Calculated properties

When a Ga atom (neighbours O at 1.83 and 1.91 Å; H at 1.56 Å; nearest metal Ga at 2.70 Å; 1.12 Å from the defect) at an O vacancy with one H 2.1 Å away (charge 0; as H on metal; the missing O was bonded to 3 Ga; the metals nearest to the vacant site are Ga at 1.1 Å, Ga at 1.8 Å, Ga at 3.0 Å, Ga at 3.5 Å and Ga at 3.7 Å) in amorphous Ga₂O₃ (a-Ga₂O₃) is calculated with r2SCAN (remark: a learned potential made the glass; this form is never the stable one in HSE06), the s-projected atomic spin population (PAW sphere) is 0.007 electrons, the p contribution to the atom's net spin in its projector augmented-wave (PAW) sphere is 0.107 electrons and the d spin density integrated over the atom's PAW sphere is 0.020 electrons.
When an In atom (bonded to 5 O; to 6 O without the defect; 3.63 Å from the defect) at an O vacancy holding one H (charge +1; as H on metal; the missing O was bonded to 1 In and 3 Zn; nearest metals Zn at 2.0 Å, In at 2.2 Å, Zn at 2.3 Å, In at 3.0 Å and Zn at 3.1 Å) in amorphous In-Zn-O with In:Zn = 1:1 is calculated with r2SCAN (remark: not checked against measurements; a learned potential made the glass; includes a lasting rearrangement of the glass; without the cell's charged background, about 0.2 eV higher per unit of positive charge; with the core hole its sign may differ), the initial-state In 1s binding energy relative to the average for indium in the defect-free film is -0.23 eV and the initial-state ΔBE(In 1s) vs. the same atom without the defect is 0.19 eV.
When the recoil ejection of HfCl4 from the surface of reconstructed clean monoclinic HfO₂(001) in which each replaced O then gave way to 2 Cl, at 5.7 per nm² (kick along the outward normal to the group HfCl4 as a whole with ligands that it shared with its neighbours, which has 2 Hf-O and 3 Cl-Hf bonds to the surface and whose Hf lies 2.26 Å below the highest atom, 1.06 nm² cell at 0 K, one trajectory after a recoil of 6.713 eV) is calculated with r2SCAN molecular dynamics (remark: may be off, as the trajectory didn't conserve energy well), the Δz of HfCl₄ at 806.02 fs is 3.51 Å, the Δz of HfCl₄ at 893.02 fs is 4.01 Å, the Δz of HfCl₄ at 980.01 fs is 4.52 Å and the Δz of HfCl₄ at 1064.01 fs is 5.01 Å.
When Tc on In's site in bixbyite In2O3 (Ia-3) (charge +3, spin 1/2, on the In site with 6 O at a mean 2.19 Å, about C2 symmetry, nucleus: In with 6 O at 2.10 to 2.34 Å, 3.4 Å from the atom with the most spin, mean of 2 alike) is calculated with HSE06 (remark: the isotropic part lacks core polarization), the Fermi contact hyperfine parameter a of ¹¹⁵In is 92.9 MHz and the ¹¹⁵In anisotropic HF coupling A_aniso (A∥ = A_iso + 2A_aniso) is 5.55 MHz.
We ran PBEsol on HSE06 geometries on an O vacancy with added 2 H (charge +2; at the interface; nearest its centre are H at 1.2 Å, O at 1.9 Å and H at 2.1 Å) in a stack of orthorhombic Hf₀.₅Zr₀.₅O₂(100) slab supported on non-crystalline SiO₂ (remark: atoms' shifts narrowly missed their lab check; one small model of the interface; the alloy is an ordered stand-in) and found that its defect-induced initial-state O 1s CLS of a single atom at 2.6 Å from the centre of the defect is 0.61 eV, its defect-induced initial-state O 1s CLS of a single atom at 2.7 Å from the centre of the defect is 0.26 eV, its defect-induced initial-state Hf 4f CLS of a single atom at 2.8 Å from the centre of the defect is 0.60 eV, its defect-induced initial-state O 1s CLS of a single atom at 2.9 Å from the centre of the defect is 0.59 eV, its defect-induced initial-state Si 2p CLS of a single atom at 3.0 Å from the centre of the defect is 0.61 eV and its defect-induced initial-state Hf 4f CLS of a single atom at 3.0 Å from the centre of the defect is 0.40 eV.
When ZrCp(NMe2)3 adsorbed on a free monolayer of WSe2 (coverage 0.66 per nm², intact) is calculated with r2SCAN+rVV10, the net atoms-in-molecules (Bader) charge on the adsorbate is 0.00 e and the adsorption-induced vacuum level shift is -0.16 eV.
We ran DD-PBE0 on nitrogen substituting for oxygen in amorphous indium gallium oxide with In:Ga = 1:5 (at an O site originally bonded to Ga at 1.86 Å, Ga at 1.89 Å, In at 2.08 Å) (remark: a learned potential made the glass; not checked against measurements, and a related check on crystals missed; a single hole may be bound too weakly; one site in one model; includes a lasting rearrangement of the glass) and found that its effective electron–electron correlation energy U is 1.33 eV.
When an N atom (bonded to 2 C and Ta, and to Ga of the surface) of intact adsorbed Ta(NMe2)5 on amorphous InGaZnO4 with 6.9 OH per nm² (coverage 0.86 per nm²) is calculated with PBEsol ΔSCF on r2SCAN+rVV10 geometries (remark: not checked against measurements; one small patch, and a learned potential made the glass; the surface is metastable, as it has a lower form; at best metastable, as a reacted form is lower), the N 1s core-level shift vs. N bonded to 2 C and Ta in gas-phase Ta(NMe2)5, averaged over 5 such atoms is 0.02 eV.
When the Y–H complex (Y_Al–Hᵢ) in sapphire (Al₂O₃) (in its lowest form at each charge) is calculated with r2SCAN (remark: not checked against measurements), the relaxation volume at charge +1, Fermi level at the top of the valence band is 16.2 Å3, the charge-state +1 relaxation volume, Fermi level pinned to the conduction band edge is 24.1 Å3, the formation energy shift per percent of tensile biaxial (001) strain, q = +1, at E_F = E_V is -397 meV/%, the lowest slope of formation energy vs. tensile strain among defect orientations, uniaxial stress along [100], charge +1, Fermi level at the valence band maximum is -162 meV/% and the max. dE_f/dε over orientations (uniaxial stress ∥ [100], tensile ε > 0, q = +1, E_F = E_VBM) is -112 meV/%.
We ran r2SCAN on Ru interstitial migration in Rh1 Si1 (Pnma, #62) (axes b < a < c) (remark: not checked against measurements) and found that its diffusion barrier along [010] is 1.28 eV, its in-plane migration barrier, (001) plane is 2.32 eV, its migration barrier in all three dimensions is 2.42 eV, its solution energy at the highest saddle point, relative to bulk Ru is 4.38 eV, its relative energy of the true interstitial configuration, referenced to the most stable configuration with the atom on a host site is 0.32 eV and its diffusion barrier between interstitial sites, excluding paths that rest on a host atom's site is 1.85 eV.
We ran ωB97X-D3(BJ) on the reactant complex of the gas-phase protolysis Rh(acac)(cod) + (CH3)2NNH2 → Rh(CH3N(CH3)NH)(cod) + Hacac (singlet; Hacac: acetylacetone (enol), acac: acetylacetonate, cod: 1,5-cyclooctadiene) and found that its entropy relative to the separated reactants at 298 K and 1 bar is -188.0 J/(mol K) and its sum of Hirshfeld atomic charges Σq over the fragment from reactant 1 is -0.10 e.
We ran HSE06-D3(BJ)//r2SCAN+rVV10 on the etch step (*O)2Si(OH)2 + H2O(g) + H2O(g) → (*O)Si(OH)3 + *OH + H2O(g) (H2O breaking the Si-O back bond, with a second H2O as the proton's relay; once the site has reacted with 1 H2O) on SiO₂ (amorphous, free surface OH: 1.4 nm⁻²) (at the Si that starts bonded to O at 1.61, O at 1.62, O at 1.63 and O at 1.63 Å, whose 1.63 Å bond breaks, 1.45 nm² cell) (remark: r2SCAN+rVV10 missed its lab check on barriers; a better way to the gas may need less; one patch of a glass that a learned potential made; one site of one small amorphous model; the barrier may be largely the molecule's release from another site; the surface is metastable, as it has a lower form) and found that its largest forward energy span between any two states of the reaction profile, including desorption is 1.13 eV.
We ran r2SCAN ΔSCF on the N–vacancy complex (NO–VO) in zircon (ZrSiO₄) (charge +3, atom: O with 1 N at 1.56 Å, 1 Si at 1.72 Å and 1 Zr at 2.18 Å, 1.6 Å from the defect) (remark: such values missed their lab check) and found that its O 1s core-level shift (CLS) referenced to the ideal bulk crystal is 2.95 eV, its O 1s initial-state CLS vs. defect-free bulk is 3.25 eV and its ΔE_B(O 1s) due to final-state effects (vs. the pristine host) is -0.30 eV.
We ran r2SCAN on Mo substituting for Al at the Σ9 (221)[11̄0] symmetric tilt grain boundary in CsCl-type NiAl (substituting for Al 0.2 Å from the boundary plane, one solute atom per 0.74 nm²) (remark: not checked against measurements) and found that its segregation energy E_seg (zero: solute substituting in bulk NiAl, negative: bound) is -0.49 eV.
When a single Fe adatom on monolayer 1T-PtSe2 (unreacted with the surface) is calculated with PBEsol (remark: the same calculation in r2SCAN+rVV10 missed its lab check; rests on an intact structure that is metastable against reacting with the surface), the binding energy relative to the free atom (positive = bound) is 2.83 eV.
We ran r2SCAN+rVV10 on HCOOH adsorbed on bare Cu(100) (coverage 0.99 per nm², intact) (remark: this method missed its lab check) and found that its ΔE_ads (negative means binding) is -0.70 eV.